DFT results

| Crystal | Symmetry | Theory | Result |
|---|---|---|---|
| NiNbO4 | C2/m | r2SCAN+U | magnetic moment 0.2 Bohr magnetons per atom |
| HfZrTiNi4As4 | Pm | r2SCAN meta-GGA | intraband plasma frequency 1.14 eV; root-mean-square Fermi velocity 2.07 ×10⁵ m/s; interconnect figure of merit ρλ 84.2 ×10⁻¹⁶ Ω m²; minimum plasma frequency 0.93 eV; ωp,max 1.24 eV; ρ × λ (best axis) 66.1 ×10⁻¹⁶ Ω m² |